| Crystal | Symmetry | System | Functional | Remark | Result |
|---|---|---|---|---|---|
| ZrTiGe | I4/mmm | - | r2SCAN+rVV10 | - | density of states within about 0.2 eV of the Fermi energy 0.938 states/eV per atom |
| BaPtBiO6 | P312 | +1% uniaxial strain parallel to [11-20] | PBEsol | - | density of states within about 0.2 eV of the Fermi energy 0.826 states/eV per atom; energy relative to the unstrained structure 0.426 meV atom⁻¹; applied uniaxial stress (σ > 0 for tension) 0.881 GPa |
| Heusler ScCu2In | Fm-3m | -2% (001) biaxial strain | LDA | - | density of states within about 0.2 eV of the Fermi energy 0.348 states/eV per atom; average band velocity magnitude at E_F 5.885 10⁵ m/s; energy relative to the unstrained structure 5.237 meV atom⁻¹; mean biaxial stress (tension positive) -2.570 GPa |
| TiAlC2 | P4/mmm | on the lattice of HfAlC2 | LDA | - | density of states within about 0.2 eV of the Fermi energy 0.553 states/eV per atom; average band velocity magnitude at E_F 4.176 10⁵ m/s |
| HfNi6Al | P4/mmm | fixed HfNi6Sn cell | PBEsol | - | density of states within about 0.2 eV of the Fermi energy 0.814 states/eV per atom |
| TiZnIn2 | P4/mmm | on the lattice of ScZnIn2 | HISS | - | density of states within about 0.2 eV of the Fermi energy 0.275 states/eV per atom |
| SbGa3P3As | R3m | - | HISS | - | density of states within about 0.2 eV of the Fermi energy 0.212 states/eV per atom |
| Ti2W | I4/mmm | - | r2SCAN+SOC | - | density of states within about 0.2 eV of the Fermi energy 1.584 states/eV per atom; average band velocity magnitude at E_F 2.663 10⁵ m/s |
| Re3Si4 | I4/mmm | fixed Mn3Si4 cell | r2SCAN | - | density of states within about 0.2 eV of the Fermi energy 0.268 states/eV per atom |
| Sc2RuP | Amm2 | - | HSEsol | - | density of states within about 0.2 eV of the Fermi energy 0.440 states/eV per atom; average band velocity magnitude at E_F 3.955 10⁵ m/s |
| CaRhSiN | P4/nmm | - | MS-PBEl | - | density of states within about 0.2 eV of the Fermi energy 0.143 states/eV per atom |
| MgHfPd2 | Fm-3m | - | HSE06 | - | density of states within about 0.2 eV of the Fermi energy 0.454 states/eV per atom; average band velocity magnitude at E_F 7.746 10⁵ m/s |
| NiAl2 | P2_1/m | - | LDA | - | density of states within about 0.2 eV of the Fermi energy 0.440 states/eV per atom |
| Sc2S | P63mc | - | LDA | - | density of states within about 0.2 eV of the Fermi energy 0.844 states/eV per atom |
| MoGeO2 | R-3m | -3% uniaxial strain parallel to [11-20] | LDA | - | density of states within about 0.2 eV of the Fermi energy 0.340 states/eV per atom; average band velocity magnitude at E_F 6.069 10⁵ m/s |
| ScNi5 | Cmmm | - | vdW-DF-cx | - | density of states within about 0.2 eV of the Fermi energy 1.203 states/eV per atom; spin polarisation of the electronic states near the Fermi level -43.94 %; maximum atom-resolved spin moment 0.242 μB |
| MgScGa2 | P4/mmm | - | HSE06 | - | density of states within about 0.2 eV of the Fermi energy 0.228 states/eV per atom; shear modulus (VRH average) 59.45 GPa; E_Hill 140.0 GPa; elastic constant C11 140.2 GPa; elastic constant C12 25.32 GPa; elastic constant C13 42.54 GPa |
| Mg3Zr | Cmmm | - | LDA (VWN) | - | density of states within about 0.2 eV of the Fermi energy 0.762 states/eV per atom; average band velocity magnitude at E_F 3.961 10⁵ m/s |
| TiNb2CN2 | P-3m1 | - | HSE06 | - | density of states within about 0.2 eV of the Fermi energy 0.361 states/eV per atom; shear modulus (VRH average) 205.0 GPa; E_Hill 506.7 GPa; elastic constant C11 588.0 GPa; elastic constant C12 166.5 GPa; elastic constant C13 206.1 GPa |
| Ga4Bi3As | R3m | - | PBEsol | - | density of states within about 0.2 eV of the Fermi energy 0.113 states/eV per atom |
| VCoGe | P6_3/mmc | -0.8% (0001) biaxial strain | WC | doubtful: the average over energy may be far from the value at the Fermi level itself, and can even change the other way | density of states within about 0.2 eV of the Fermi energy 1.060 states/eV per atom |
| VSi2 | Fddd | - | rSCAN | - | density of states within about 0.2 eV of the Fermi energy 0.424 states/eV per atom |
| Nb3Ru4Mo | P4/mmm | - | HSE06 | - | density of states within about 0.2 eV of the Fermi energy 0.915 states/eV per atom |
| ScAgZnAl | F-43m | - | HSE06 | - | density of states within about 0.2 eV of the Fermi energy 0.257 states/eV per atom; average band velocity magnitude at E_F 9.467 10⁵ m/s; shear modulus (VRH average) 37.65 GPa; E_Hill 99.46 GPa; elastic constant C11 117.0 GPa; elastic constant C12 80.35 GPa |